First-principles data

formula & functional & remark & result \\
\hline
tetragonal Ti$_5$Se$_4$(100) on hexagonal AlN(10$\bar{1}$0), fit 2 & r²SCAN+rVV10 & this method failed a lab check: work of separation & separation work 0.787 J m⁻² \\
tetragonal Si$_3$Ge(210) [diamond structure (310)] on monoclinic As$_2$S$_3$(010) & r²SCAN+rVV10 & - & separation work 0.966 J m⁻²; shortest interfacial contact distance 2.14 angstrom; interface dipole potential step ΔV 0.0129 eV \\
cubic KF(100) on tetragonal Ba$_2$ZrS$_4$(001) & r²SCAN+rVV10 & - & separation work 0.359 J m⁻²; shortest interfacial contact distance 2.65 angstrom; interface dipole potential step ΔV -1.53 eV \\
Cd(0001) in contact with TiAl-terminated antiperovskite-type Ti$_3$AlN(111) & r²SCAN+rVV10 & - & ideal work of separation (W$_{sep}$) 2.34 J m⁻²; W$_{ad}$ (capped at 2γ_metal) 0.919 J m⁻²; contact angle 0 deg; interfacial distance 2.30 angstrom \\